crystal; symmetry; system; method; ionisation energy [eV]
(100)-oriented α-yttrium fluorosulfide surface; P4/nmm, no. 129; 3.7-Å-thick slab; GGA-PBEsol; 6.5
Hf5S7Se3; -; sheet; HSE; 6.6
AuInTe2; Pccm, no. 49; sheet, 4-layer-thick film; HSE06+D3; 5.8
(100)-oriented Ruddlesden-Popper strontium orthotitanate surface; -; 3.9-Å-thick slab; HSE; 5.0
Cs2MgSnTe4; I-42m; (100) surface, 9.0 Å film; TASK; 5.7
SrZnO2 (strontium zinc oxide); Pnma, no. 62; (100)-oriented surface, 14.5-Å-thick slab; LDA; 4.9
(11-20)-oriented KCuSe surface; P6_3/mmc, no. 194; 6.2-Å-thick slab; HSE12s; 5.0
(11-20)-oriented In3AlN3P surface; P3m1, no. 156; 8.9-Å-thick slab; HSE; 5.0
BiNbO4 (bismuth niobate); C2/c, no. 15; (010)-oriented surface, 5.6-Å-thick slab; HSE; 8.5
MgS2C2O6F6; R-3; sheet, 1 layer; vdW-DF2; 8.3
HgTeCl; P-1, no. 2; sheet, 2-layer-thick film; r2SCAN+D3(BJ); 5.6
(100)-oriented MgAg2GeSe4 surface; I-4, no. 82; 14.8-Å-thick slab; GGA-PBEsol; 6.0
HfZrS2Se2; Cm; sheet, 1 layer; rev-vdW-DF2; 6.1
Rb2PdH4; I4/mmm; (100) surface, 9.0 Å film; GGA-PBEsol; 4.7
Pd3V2S8; P-3m1; sheet, 3 layers; rVV10; 6.6
TiSnPtSe6; P312, no. 149; sheet, 1-layer slab; rVV10; 5.8